orthorhombic F₆Pt in Pnma, No. 62 | rev-vdW-DF2 (remark: not checked against measurements; open d shells are described poorly without a U) | enthalpy of formation at 298 K from solid Pt and F₂ gas at 1 bar (harmonic approximation): -1.152 eV atom⁻¹